Simulation summary

| crystal | space group | case | theory | remark | result |
|---|---|---|---|---|---|
| TiReS3Se | - | sheet | GGA-PBE | doubtful | work function φ 5.57 eV |
| tetragonal Ni3Pt3Fe2 | P4mm | -1% equibiaxial strain in (001) | GGA-PBE | - | average DOS within approximately ±0.2 eV of the Fermi level 0.832 states/eV per atom; spin polarisation near the Fermi level -54.03 %; highest spin moment of any atom 3.134 μB |
| rhombohedral SnHfO4 | R-3m | - | r²SCAN | - | volume 10.8 A^3/atom |
| LiFeNO4 | Pnma | - | DFT-LDA | not the ground state | computed bandgap energy 0.00 eV |